Calculated properties

alpha-quartz GeO2 [P3121], Gd on Ge's site by DD-RSH-CAM (remark: this method missed its lab check on levels) -> luminescence band width at 300 K for capture of an electron by the defect with charge 0 0.81 eV
tetragonal GaAlSb₂ [#115], point defect C_Ga, an ordered alloy by HSE06 hybrid DFT (remark: this method missed its lab check on levels) -> photoluminescence linewidth at 300 K for recombination of a valence-band hole with the defect in charge state 0 0.19 eV
cubic BAs [F-43m], Pt on B's site by DD-RSH-CAM -> luminescence band width at 300 K for capture of an electron by the defect with charge +1 0.21 eV
Al7BN8 [Cm, monoclinic], bismuth-on-aluminum substitution, atomically ordered alloy, substitution at the 4b Wyckoff site, 4 neighbouring N atoms, average site–N distance 1.88 Å by HSE06 hybrid DFT -> luminescence band width at 300 K for capture of an electron by the defect with charge +1 0.65 eV
bixbyite scandium oxide, point defect Au_Sc, on the 24d site with 6 O neighbours at a mean 2.12 Å by HSE06 hybrid DFT (remark: a charge may not be stable) -> photoluminescence linewidth at 300 K for recombination of a valence-band hole with the defect in charge state -1 0.74 eV
tetragonal ZrSiO₄ (zirconium silicate) [#141], point defect Mo_Zr by HSE06 hybrid DFT -> luminescence band width at 300 K for capture of an electron by the defect with charge +1 0.83 eV
normal spinel magnesium aluminate, point defect Gd_Al by DD-RSH-CAM (remark: the carriers may be the host's own) -> luminescence band width at 300 K for capture of an electron by the defect with charge +1 0.81 eV
MgZnO2 [Pmc21], Ce on Mg's site, an ordered alloy by DD-RSH-CAM (remark: not checked against measurements) -> photoluminescence linewidth at 300 K for recombination of a valence-band hole with the defect in charge state +1 0.78 eV
MgZnSe2 [P-4m2], interstitial W, an ordered alloy by DD-RSH-CAM (remark: a lower state may be missing; this method missed its lab check on levels) -> luminescence band width at 300 K for capture of an electron by the defect with charge +3 0.30 eV
cubic Al₄Sb₃As [#215], point defect Ge_Al, an ordered alloy by DD-RSH-CAM (remark: a lower state may be missing; a charge may not be stable; this method missed its lab check on levels) -> photoluminescence linewidth at 300 K for recombination of a valence-band hole with the defect in charge state 0 0.22 eV
cubic Ga₃AlP₄ [#215], point defect Pd_Ga, an ordered alloy by DD-RSH-CAM -> luminescence band width at 300 K for capture of an electron by the defect with charge 0 0.25 eV
CdTe (cadmium telluride), point defect Zr_Cd by DD-RSH-CAM -> luminescence band width at 300 K for capture of an electron by the defect with charge +2 0.25 eV